Q: What does ωB97X-D3(BJ) give for gaseous FeO2 (name: iron dioxide) (remark: a ground state's spin is unsure)?
A: The charge on the Fe atom from Hirshfeld population analysis (HPA) is 0.64 e, the Hirshfeld atomic charge of each O is -0.32 e, the Hirshfeld spin population on the Fe atom is 3.19 and the per-atom O Hirshfeld spin population is 0.41.

Q: What does ωB97X-D3(BJ) give for gaseous FeCp⁺ (quintet, cation of: (cyclopentadienyl)iron)?
A: The charge on the Fe atom from Hirshfeld population analysis (HPA) is 0.76 e, the net Hirshfeld charge on the C₅H₅ ligand is 0.24 e, the Hirshfeld spin population on the Fe atom is 3.55 and the Hirshfeld spin population of the cyclopentadienyl (Cp) group is 0.45.

Q: What does ωB97X-D3(BJ) give for gaseous Fe(CO)3(N2) (name: tricarbonyl(dinitrogen)iron)?
A: The charge on the Fe atom from Hirshfeld population analysis (HPA) is 0.02 e, the minimum Hirshfeld fragment charge of one carbonyl ligand is -0.05 e, the most positive stockholder (Hirshfeld) charge on a single carbon monoxide ligand is -0.03 e, the Hirshfeld charge on the dinitrogen ligand is 0.11 e, the Hirshfeld spin population on the Fe atom is 1.81 and the minimum stockholder (Hirshfeld) spin population summed over C and O of one carbonyl ligand is 0.00.

Q: What does ωB97X-D3(BJ) give for gaseous FeCp(CO)2 (name: dicarbonyl(cyclopentadienyl)iron)?
A: The charge on the Fe atom from Hirshfeld population analysis (HPA) is 0.05 e, the net Hirshfeld charge on the C₅H₅ ligand is 0.03 e, the net charge on each carbonyl ligand from Hirshfeld population analysis is -0.04 e, the Hirshfeld spin population on the Fe atom is 1.01, the Hirshfeld spin population of the cyclopentadienyl (Cp) group is 0.02 and the Hirshfeld spin population per carbonyl ligand is -0.02.

Q: What does ωB97X-D3(BJ) give for gaseous Fe(CO)3(NH3)⁺ (quartet, cation of: amminetricarbonyliron) (remark: a ground state's spin is unsure)?
A: The charge on the Fe atom from Hirshfeld population analysis (HPA) is 0.20 e, the net charge on each carbonyl ligand from Hirshfeld population analysis is 0.15 e, the Hirshfeld charge of the ammine ligand is 0.34 e, the Hirshfeld spin population on the Fe atom is 2.78, the Hirshfeld spin population per carbonyl ligand is 0.05 and the ammine ligand spin population (Hirshfeld) is 0.06.

Task: estimate the ωB97X-D3(BJ) result for gaseous Fe(dmbd)(CO)2⁺ (doublet, cation of: dicarbonyl(2,3-dimethylbutadiene)iron) (remark: a ground state's spin is unsure).
Answer: charge on the Fe atom from Hirshfeld population analysis (HPA) 0.16 e, Hirshfeld charge on the 2,3-dimethylbutadiene ligand 0.57 e, net charge on each carbonyl ligand from Hirshfeld population analysis 0.13 e, Hirshfeld spin population on the Fe atom 1.10, Hirshfeld spin population on the 2,3-dimethylbutadiene ligand -0.04 and Hirshfeld spin population per carbonyl ligand -0.03

Task: estimate the ωB97X-D3(BJ) result for gaseous FeCp(OH)⁻ (quartet, anion of: (cyclopentadienyl)(hydroxo)iron).
Answer: charge on the Fe atom from Hirshfeld population analysis (HPA) -0.01 e, net Hirshfeld charge on the C₅H₅ ligand -0.57 e, hydroxo ligand Hirshfeld charge q(OH) -0.42 e, Hirshfeld spin population on the Fe atom 2.87, Hirshfeld spin population of the cyclopentadienyl (Cp) group 0.06 and Hirshfeld spin density on the hydroxide ligand 0.07

Task: estimate the ωB97X-D3(BJ) result for gaseous Fe(acac)2 (name: bis(acetylacetonato)iron).
Answer: charge on the Fe atom from Hirshfeld population analysis (HPA) 0.45 e, Hirshfeld charge on each acetylacetonato ligand -0.23 e, Hirshfeld spin population on the Fe atom 3.66 and Hirshfeld spin population on each acetylacetonato ligand 0.17

Task: estimate the ωB97X-D3(BJ) result for gaseous Fe(CO)3(CNMe) (name: tricarbonyl(methyl isocyanide)iron) (remark: a ground state's spin is unsure).
Answer: charge on the Fe atom from Hirshfeld population analysis (HPA) -0.04 e, net charge on each carbonyl ligand from Hirshfeld population analysis -0.06 e, Hirshfeld charge on the methyl isocyanide ligand 0.22 e, Hirshfeld spin population on the Fe atom 1.80, Hirshfeld spin population per carbonyl ligand 0.01 and Hirshfeld spin population on the methyl isocyanide ligand 0.15

Q: What does ωB97X-D3(BJ) give for gaseous FeH2⁻ (quartet, anion of: iron dihydride)?
A: The charge on the Fe atom from Hirshfeld population analysis (HPA) is -0.44 e, the Hirshfeld atomic charge of each H is -0.28 e, the Hirshfeld spin population on the Fe atom is 2.99 and the per-atom H Hirshfeld spin population is 0.01.

Task: estimate the ωB97X-D3(BJ) result for gaseous Fe(CO)4(NH3)⁺ (doublet, cation of: amminetetracarbonyliron).
Answer: charge on the Fe atom from Hirshfeld population analysis (HPA) 0.07 e, minimum Hirshfeld fragment charge of one carbonyl ligand 0.13 e, most positive stockholder (Hirshfeld) charge on a single carbon monoxide ligand 0.16 e, Hirshfeld charge of the ammine ligand 0.35 e, Hirshfeld spin population on the Fe atom 0.91 and minimum stockholder (Hirshfeld) spin population summed over C and O of one carbonyl ligand 0.01